A two-dimensional crystal of MoSeTe was studied in PET-OMAD-S (machine-learned potential), where its mean in-plane stiffness (2D Young's modulus) equals 96.25 N/m.
Pb2SSe (space group R-3m, #166) was studied in TPSS, where its volume per atom equals 28 Å³/atom.
Within DFT (PBEsol), Al8P7As (space group Cm, #8) (remark: doubtful) is found to have a directionally averaged hole effective mass (harmonic mean) of 0.311 m_e.
half-Heusler ScPtSb (space group F-43m) was studied in DFT (PBEsol), where its volume per atom equals 21 Å³/atom.
GaIn4Sb5 (space group Imm2, #44) was studied in DFT (LDA), where its heat of formation equals -0.1 eV per atom.
Within hybrid DFT (HSE06), VInSr2S6 (space group Pmm2, #25) is found to have a calculated lowest direct band-gap energy E_dir of 1.143 eV.
Ruddlesden–Popper Ti2Sr3O7 (space group I4/mmm, #139) (+1% (001) biaxial strain) was studied in AM05, where its directionally averaged hole effective mass (harmonic mean) equals 1.415 m_e.
Within DFT (PBEsol), B3As2Sb (space group P3m1) (-1.6% uniaxial strain along [0001]) (remark: without LO-TO splitting) is found to have a top zone-centre optical mode of 713 cm⁻¹.